[PBEsol] ordered InP0.5As0.5 [Pmm2]: energy relative to the I-42d order = 3.166 meV/atom
[PBE+D3(BJ)+U] copper indium selenide (CuInSe2) [Amm2] (remark: doubtful: it includes the strain energy of another functional's geometry): energy relative to the I-42d order = 61.87 meV/atom